First-principles data

Q: What does PET-OMat-S (machine-learned potential) give for tetragonal CaPbSn2Se6 (P4/mmm)?
A: The minimum optical phonon frequency ω_min at the Γ point (imaginary modes negative) is -115.7 cm⁻¹.